First-principles data

Task: estimate the HSE12 result for As substituting for Si in Ca2Pt6Si3 (P31m) (1 in 9).
Answer: near-Fermi-level density of states (DOS, window half-width ≈ 0.4 eV) 0.271 states/eV per atom

Task: estimate the GGA-PBEsol result for a substitutional gold impurity at the ruthenium site (AuRu) (site 4 of 4) in trigonal intermetallic Ru₄Rh (P3̄m1) (Au doping level: 4.17%).
Answer: near-Fermi-level density of states (DOS, window half-width ≈ 0.4 eV) 0.920 states/eV per atom

Q: What does SOGGA give for tetragonal intermetallic Ru₄Ga (I4/m)?
A: The near-Fermi-level density of states (DOS, window half-width ≈ 0.4 eV) is 1.155 states/eV per atom.

Task: estimate the r2SCAN+rVV10 result for a substitutional sulfur impurity at the oxygen site (SO) (site 3 of 3) in triclinic lanthanum tin oxide La₃SnO₃ (P1̄) (site fraction 1/12) (remark: doubtful).
Answer: near-Fermi-level density of states (DOS, window half-width ≈ 0.4 eV) 0.213 states/eV per atom

Task: estimate the GAM result for a substitutional arsenic impurity at the selenium site (AsSe) in monoclinic Cu₂HgSnSeTe₃ (Cm) (site fraction 1/4).
Answer: near-Fermi-level density of states (DOS, window half-width ≈ 0.4 eV) 0.280 states/eV per atom

Q: What does r2SCAN+rVV10 give for rhombohedral nickel gallium tin oxide NiGaSn₂O₆ (R3)?
A: The near-Fermi-level density of states (DOS, window half-width ≈ 0.4 eV) is 0.218 states/eV per atom, the spin polarization P close to the Fermi level is -65.99 % and the largest single-site spin moment (m_max) is 1.516 Bohr magnetons.

Task: estimate the rev-vdW-DF2 result for monoclinic RuAg₂S₂F₄ (C2/m).
Answer: near-Fermi-level density of states (DOS, window half-width ≈ 0.4 eV) 0.385 states/eV per atom, spin polarization P close to the Fermi level -41.91 % and largest single-site spin moment (m_max) 0.997 Bohr magnetons

Q: What does vdW-DF3-opt2 give for Li substituting for Au in Co2AuSi4 (R-3m) (1 in 4)?
A: The near-Fermi-level density of states (DOS, window half-width ≈ 0.4 eV) is 0.387 states/eV per atom.

Task: estimate the r²SCAN result for trigonal intermetallic RuRh₄Pt₇ (P3̄m1).
Answer: near-Fermi-level density of states (DOS, window half-width ≈ 0.4 eV) 1.464 states/eV per atom

Q: What does LDA give for a neutral titanium-on-iron antisite defect (TiFe) in tetragonal Ti₂MnFePt₂Al₂ (P4̄m2) (cell size N_atoms = 32)?
A: The near-Fermi-level density of states (DOS, window half-width ≈ 0.4 eV) is 0.648 states/eV per atom, the spin polarization P close to the Fermi level is -1.08 %, the total magnetic moment per cell is 4.167 Bohr magnetons and the largest single-site spin moment (m_max) is 1.181 Bohr magnetons.

Task: estimate the GGA-PBEsol result for a neutral niobium monovacancy (VNb) in tetragonal niobium zinc silicide Nb₄ZnSi (P4/mcc) (cell size N_atoms = 24).
Answer: near-Fermi-level density of states (DOS, window half-width ≈ 0.4 eV) 0.754 states/eV per atom

Q: What does HISS give for a neutral Ni vacancy in NiSiP2 (P-4m2) (32-atom cell)?
A: The near-Fermi-level density of states (DOS, window half-width ≈ 0.4 eV) is 0.250 states/eV per atom.

Task: estimate the AM05 result for hexagonal Nb₅BGe₃ (P6₃/mcm).
Answer: near-Fermi-level density of states (DOS, window half-width ≈ 0.4 eV) 0.497 states/eV per atom

Task: estimate the GGA-PBEsol result for a substitutional selenium impurity at the oxygen site (SeO) (next to 2 Mo) in tetragonal lanthanum molybdenum oxide La₂Mo₂O₇ (I4₁/amd) (site fraction 1/28).
Answer: near-Fermi-level density of states (DOS, window half-width ≈ 0.4 eV) 0.337 states/eV per atom, spin polarization P close to the Fermi level 56.70 %, total magnetic moment per cell 15.95 Bohr magnetons and largest single-site spin moment (m_max) 1.300 Bohr magnetons

Q: What does r2SCAN+rVV10 give for a neutral germanium monovacancy (v_Ge) in tetragonal Ti₂V₂GeSi (P4mm) (cell size N_atoms = 24)?
A: The near-Fermi-level density of states (DOS, window half-width ≈ 0.4 eV) is 0.726 states/eV per atom.

Task: estimate the r²SCAN result for tetragonal intermetallic La₂GaAl₇ (P4mm).
Answer: near-Fermi-level density of states (DOS, window half-width ≈ 0.4 eV) 0.428 states/eV per atom

Q: What does r²SCAN give for monoclinic La₄Zn₄Si₃Ge (C2)?
A: The near-Fermi-level density of states (DOS, window half-width ≈ 0.4 eV) is 0.512 states/eV per atom, the highest Γ-point phonon frequency of the simulation cell is 392.3 cm^-1 and the E_mix (ref. LaZnSi and LaZnGe, both I4̄m2) is 0.498 meV/atom.

Q: What does rev-vdW-DF2 give for tetragonal intermetallic Sc₂TiGa₉ (P4/mmm)?
A: The near-Fermi-level density of states (DOS, window half-width ≈ 0.4 eV) is 0.409 states/eV per atom.

Q: What does HSE06 give for Ti3Mn8Ga (P3m1) (remark: doubtful: the cell's symmetry or starting geometry may have kept it from a lower structure)?
A: The near-Fermi-level density of states (DOS, window half-width ≈ 0.4 eV) is 0.670 states/eV per atom.

Task: estimate the HSE06 result for Nb2B3 (C2/c).
Answer: near-Fermi-level density of states (DOS, window half-width ≈ 0.4 eV) 0.243 states/eV per atom

Task: estimate the r2SCAN+SOC result for a substitutional mercury impurity at the copper site (HgCu) (next to 4 As and 6 Cu) in rhombohedral calcium copper arsenide CaCu₄As₂ (R3̄m) (site fraction 1/16).
Answer: near-Fermi-level density of states (DOS, window half-width ≈ 0.4 eV) 0.179 states/eV per atom

Q: What does r²SCAN give for a substitutional zirconium impurity at the iron site (ZrFe) in cubic iron germanide Fe₃Ge (Pm3̄m) (Zr doping level: 4.17%)?
A: The near-Fermi-level density of states (DOS, window half-width ≈ 0.4 eV) is 0.461 states/eV per atom, the spin polarization P close to the Fermi level is -12.63 %, the total magnetic moment per cell is 59.08 Bohr magnetons and the largest single-site spin moment (m_max) is 2.818 Bohr magnetons.

Task: estimate the r2SCAN+rVV10 result for a substitutional antimony impurity at the tellurium site (SbTe) (next to 3 Ti) in trigonal titanium manganese telluride TiMnTe₄ (P3̄m1) (site fraction 1/16).
Answer: near-Fermi-level density of states (DOS, window half-width ≈ 0.4 eV) 0.447 states/eV per atom, spin polarization P close to the Fermi level 37.81 %, total magnetic moment per cell 12.06 Bohr magnetons and largest single-site spin moment (m_max) 3.654 Bohr magnetons

Q: What does MS1 give for a neutral selenium monovacancy (VSe) in trigonal nickel selenide (NiSe) (P3̄m1) (cell size N_atoms = 36)?
A: The near-Fermi-level density of states (DOS, window half-width ≈ 0.4 eV) is 0.795 states/eV per atom.